Computed values

crystal  space group  functional  CIE 1976 lightness  color coordinate a*  color parameter b*  C* (CIELAB color)
CuInNiY  F-43m, cubic  r2SCAN meta-GGA  79  0.00  23  23